{"compound": "Mo(111) with adsorbed cyclo-CCH(O)CCHCHCH", "method": "rev-vdW-DF2", "shortest O-Mo distance (adsorbate O, surface Mo) [angstrom]": 2.12, "shortest C-Mo distance (adsorbate C, surface Mo) [angstrom]": 2.25, "intra-adsorbate O–C bond length [angstrom]": 1.44, "maximum C-C bond length within the adsorbate [angstrom]": 1.54}